Task: estimate the r2SCAN meta-GGA result for cadmium vanadium oxide (CdV2O6) (No. 12).
Answer: energy above hull (E_hull) 0.0 meV atom⁻¹, cohesive energy of the solid 5.35 eV atom⁻¹ and calculated density 4.20 g/cm^3
In the lab, it shows a density of 4280 kg/m³, or 4.28 g/cm³.

Task: estimate the r2SCAN shifted to the HSE06 gap result for CaPu(BO3)2 (No. 148).
Answer: static index of refraction (electronic only) 1.82, high-frequency dielectric constant 3.30, refractive index at 589 nm 1.85, optical anisotropy Δn in the long-wavelength limit 0.068, refractive-index anisotropy at 589 nm 0.078 and νd 31

Q: What does r2SCAN meta-GGA give for HfPdZn11 intermetallic (No. 12)?
A: The shear modulus G is 56.1 GPa, the elastic modulus is 145 GPa, the ν is 0.29, the calculated density is 8.77 g/cm^3, the hydrostatic bulk modulus is 114 GPa and the universal anisotropy index A^U is 0.27.

Task: estimate the r2SCAN meta-GGA result for HfTiAuIn intermetallic (No. 99).
Answer: ħω_p (intraband, unscreened) 4.34 eV, minimum unscreened plasma energy over polarizations 3.28 eV, lowest plasmon excitation energy 13.17 eV, localized surface plasmon resonance quality factor −ε1/ε2 at 633 nm 0.02, solar energy absorption of an opaque layer 44 % and fraction of daylight transmitted by a 10-nm-thick film 29 %

Task: estimate the r2SCAN meta-GGA result for HfTa4Mo5 intermetallic (No. 123).
Answer: shear modulus G 61.0 GPa, elastic modulus 167 GPa, ν 0.37, calculated density 13.6 g/cm^3, hydrostatic bulk modulus 219 GPa and universal anisotropy index A^U 0.46

Task: estimate the r2SCAN meta-GGA result for cobalt gallium germanide (Co2GaGe) (No. 123).
Answer: number of electrons in occupied 4s states per Ge atom 1.3, germanium 4s band centre (filled states only, Fermi level at zero) -9.95 eV, number of electrons in occupied 4p states per Ge atom 2.9 and germanium 4p band centre (filled states only, Fermi level at zero) -5.06 eV

Q: What does r2SCAN+rVV10 give for potassium lithium hafnium telluride (K3LiHf2Te6) (No. 12)?
A: The energy above hull (E_hull) is 0.0 meV atom⁻¹, the cohesive energy of the solid is 3.89 eV atom⁻¹, the calculated density is 5.41 g/cm^3 and the formation energy per atom including spin-orbit coupling is -1.155 eV atom⁻¹.

Task: estimate the r2SCAN+rVV10 result for K4CaCe3S8 (R-3m).
Answer: Ca 3d partial density of states at the Fermi level per eV per Ca atom 0.022, Ce 5d partial density of states at the Fermi level per eV per Ce atom 0.045, Ce 4f partial density of states at the Fermi level per eV per Ce atom 4.45 and S 3p partial density of states at the Fermi level per eV per S atom 0.057

Q: What does r2SCAN meta-GGA give for Pt2Zn intermetallic (No. 10) (remark: metallic, and in good metals electrons carry most of the heat)?
A: The Pugh's ductility index (B/G) is 3.17, the longitudinal acoustic velocity is 4.27 km/s, the S-wave velocity VS is 2.01 km/s, the average elastic wave velocity vm is 2.26 km/s, the Debye characteristic temperature is 276 K and the minimum lattice thermal conductivity κ_min is 0.77 W m-1 K-1.

Q: What does r2SCAN + SOC give for C12H10Br3N3O2 (No. 2)?
A: The spin splitting ΔEVB is 0.00 meV, the spin-splitting coefficient αVB is 0.00 eV Å, the conduction-electron spin splitting is 0.00 meV and the spin-splitting strength α in the conduction band is 0.00 eV Å.

Q: What does r2SCAN meta-GGA give for MgTiIn2 intermetallic (No. 123)?
A: The volume-normalized absorption cross section of a small nanosphere in water (400–700 nm) is 10 μm²/μm³ and the volume-normalized absorption cross section of a small nanosphere in water (700–1350 nm) is 3.8 μm²/μm³.

Task: estimate the HSE06 hybrid DFT result for barium cerium bromide (BaCeBr6) (No. 9).
Answer: calculated band gap 2.44 eV

Q: What does r2SCAN meta-GGA give for Hf3CN2 (P-3m1)?
A: The shear modulus G is 187 GPa, the elastic modulus is 454 GPa, the ν is 0.22, the calculated density is 13.4 g/cm^3, the hydrostatic bulk modulus is 266 GPa and the universal anisotropy index A^U is 0.09.

Q: What does r2SCAN+U give for Ni3V(PO4)4 (No. 6)?
A: The calculated band gap of the insulating spin channel is 1.07 eV.

Q: What does r2SCAN meta-GGA give for Mn4RhPd3 intermetallic (No. 47)?
A: The second-order elastic constant C44 is 108 GPa, the second-order elastic constant C55 is 62.7 GPa and the second-order elastic constant C66 is 110 GPa.

Q: What does r2SCAN meta-GGA give for YbFe6Ge6 (P6/mmm)?
A: The mean Bader effective charge QB of Yb is 1.34 e, the mean Bader effective charge QB of Fe is 0.15 e and the mean Bader effective charge QB of Ge is -0.38 e.

Task: estimate the r2SCAN+U result for lanthanum nickel osmium oxide (La2NiOsO6) (No. 148).
Answer: hole effective density of states (Nv) at room temperature 5.6e+20 per cm³, VB1–VB2 splitting in the spin channel of the VBM 2.04 eV and energy distance to the opposite-spin VBM 0.30 eV

Task: estimate the r2SCAN meta-GGA result for strontium zirconium titanium oxide (Sr5ZrTi4O15) (No. 166).
Answer: DOS effective mass md* of the conduction band 1.9 m0, NC (300 K) 6.5e+19 per cm³, energy difference between the first and second conduction bands 0.00 eV, hole effective mass mh* 2.1 m0, hole density-of-states effective mass 4.3 m0 and hole effective density of states (Nv) at room temperature 2.3e+20 per cm³

Q: What does r2SCAN meta-GGA give for Au3SbS3 (No. 161)?
A: The avg. Bader vol. (Au) is 24.4 Å³, the avg. Bader vol. (Sb) is 22.5 Å³ and the avg. Bader vol. (S) is 21.5 Å³.

Q: What does r2SCAN+U give for LiCr2VO6 (R3)?
A: The magnetic moment is 0.60 Bohr magnetons per atom.

Q: What does r2SCAN meta-GGA give for Ca2CoRh2Ir2B4 (No. 69)?
A: The calcium electric field gradient (Vzz) is -3.44 ×10²¹ V/m², the (Vxx − Vyy)/Vzz at the Ca site is 0.75, the magnitude of the Ca quadrupole coupling constant is 3.39 MHz, the highest nuclear quadrupole resonance frequency of calcium is 0.684 MHz, the cobalt electric field gradient (Vzz) is -2.93 ×10²¹ V/m² and the (Vxx − Vyy)/Vzz at the Co site is 0.55.

Task: estimate the r2SCAN+U result for bismuth molybdenum fluoride (BiMoF6) (No. 148).
Answer: atomic volume 16.2 Å^3/atom

Q: What does r2SCAN meta-GGA give for Ag4Ga2Al3 intermetallic (No. 156)?
A: The hyperbolic bandwidth is 0.00 eV and the mean interband ε″ (800–2500 nm) is 75.

Task: estimate the r2SCAN meta-GGA result for Sc4GaCSb (No. 63).
Answer: L* (CIELAB colour) 70, CIELAB a* 4, colour coordinate b* -2 and C*ab 4